| Compound | System | Theory | Remark | Oxygen-17 quadrupolar coupling C_Q [MHz] |
|---|---|---|---|---|
| low-density amorphous InGaZnO$_{4}$ (5.53 g/cm³) | O atom (bonded to 2 In and 1 Ga; to 1 In, 1 Ga and 1 Zn without the defect; 2.53 Å from the defect) at an O vacancy holding one H (charge +1; as H on metal; the missing O was bonded to 2 In and 1 Zn; nearest metals In at 1.9 Å, In at 2.0 Å, In at 3.2 Å, Zn at 3.4 Å and In at 3.4 Å) | LAK on r²SCAN geometries | such values missed their lab check; a learned potential made the glass; includes a lasting rearrangement of the glass | 5.29 |